Calculated properties

Calculations on CaPt2Al2 intermetallic (P4/nmm, no. 129) with r²SCAN yield a reflectance (λ = 450 nm) of 58 %, a reflectance (λ = 550 nm) of 68 %, a reflectance (λ = 633 nm) of 72 % and a reflectance (λ = 650 nm) of 71 %.
Calculations on LaYAg2 intermetallic (P4/mmm, no. 123) with r²SCAN yield a reflectance (λ = 450 nm) of 49 %, a reflectance (λ = 550 nm) of 45 %, a reflectance (λ = 633 nm) of 54 % and a reflectance (λ = 650 nm) of 55 %.
With r²SCAN, we obtain for Y6Pt2In intermetallic (Immm, no. 71) a reflectance (λ = 450 nm) of 46 %, a reflectance (λ = 550 nm) of 52 %, a reflectance (λ = 633 nm) of 56 % and a reflectance (λ = 650 nm) of 57 %.
Calculations on ordered PdIn0.75Al0.25 (P4/mmm, no. 123) with r²SCAN yield a reflectance (λ = 450 nm) of 41 %, a reflectance (λ = 550 nm) of 44 %, a reflectance (λ = 633 nm) of 53 % and a reflectance (λ = 650 nm) of 59 %.
With r²SCAN, we obtain for La8PtAu2 (C2/m) a reflectance (λ = 450 nm) of 62 %, a reflectance (λ = 550 nm) of 67 %, a reflectance (λ = 633 nm) of 67 % and a reflectance (λ = 650 nm) of 67 %.
Calculations on La2Mg4IrAu (Amm2) with r²SCAN yield a reflectance (λ = 450 nm) of 57 %, a reflectance (λ = 550 nm) of 57 %, a reflectance (λ = 633 nm) of 58 % and a reflectance (λ = 650 nm) of 57 %.
Calculations on Mn3Al (Fm-3m) with r²SCAN yield a reflectance (λ = 450 nm) of 42 %, a reflectance (λ = 550 nm) of 34 %, a reflectance (λ = 633 nm) of 37 % and a reflectance (λ = 650 nm) of 39 %.
With r²SCAN, we obtain for La8CoRu2 intermetallic (C2/m, no. 12) a reflectance (λ = 450 nm) of 54 %, a reflectance (λ = 550 nm) of 56 %, a reflectance (λ = 633 nm) of 60 % and a reflectance (λ = 650 nm) of 60 %.
Calculations on La4Rh2Au intermetallic (I-42d, no. 122) with r²SCAN yield a reflectance (λ = 450 nm) of 51 %, a reflectance (λ = 550 nm) of 49 %, a reflectance (λ = 633 nm) of 54 % and a reflectance (λ = 650 nm) of 54 %.
Calculations on MgRhSn (F-43m) with r²SCAN yield a reflectance (λ = 450 nm) of 51 %, a reflectance (λ = 550 nm) of 58 %, a reflectance (λ = 633 nm) of 63 % and a reflectance (λ = 650 nm) of 65 %.
Calculations on VCoIrZn intermetallic (F-43m, no. 216) with r²SCAN yield a reflectance (λ = 450 nm) of 59 %, a reflectance (λ = 550 nm) of 64 %, a reflectance (λ = 633 nm) of 60 % and a reflectance (λ = 650 nm) of 59 %.
With r²SCAN, we obtain for ZnHf4C2S (P-6m2, no. 187) a reflectance (λ = 450 nm) of 39 %, a reflectance (λ = 550 nm) of 41 %, a reflectance (λ = 633 nm) of 50 % and a reflectance (λ = 650 nm) of 50 %.
With r²SCAN, we obtain for ordered ScMg0.5Zn0.5 (P4/mmm, no. 123) a reflectance (λ = 450 nm) of 53 %, a reflectance (λ = 550 nm) of 54 %, a reflectance (λ = 633 nm) of 58 % and a reflectance (λ = 650 nm) of 60 %.
With r²SCAN, we obtain for BaPt2Sb2 (C2/m) a reflectance (λ = 450 nm) of 38 %, a reflectance (λ = 550 nm) of 44 %, a reflectance (λ = 633 nm) of 49 % and a reflectance (λ = 650 nm) of 50 %.
Calculations on Zr2RhB6 (zirconium rhodium boride) (Pbam, no. 55) with r²SCAN yield a reflectance (λ = 450 nm) of 48 %, a reflectance (λ = 550 nm) of 47 %, a reflectance (λ = 633 nm) of 49 % and a reflectance (λ = 650 nm) of 49 %.
With r²SCAN, we obtain for La6CoGa2 (P-62m) a reflectance (λ = 450 nm) of 62 %, a reflectance (λ = 550 nm) of 64 %, a reflectance (λ = 633 nm) of 65 % and a reflectance (λ = 650 nm) of 64 %.